DFT results

ordered Zr₀.₅Ti₀.₅VO₄ (space group C222, no. 21), uniaxial strain ε = -1% along [100] / r2SCAN / net spin moment 0.17 μB/atom
Rh2CoPtAl4 (space group P4/mmm) / r2SCAN / net spin moment 0.11 μB/atom
CrVO₃ (space group R3c, no. 161) / HSEsol / net spin moment 0.20 μB/atom
MoSe₂ (space group Pa-3, no. 205) / PBEsol / net spin moment 0.62 μB/atom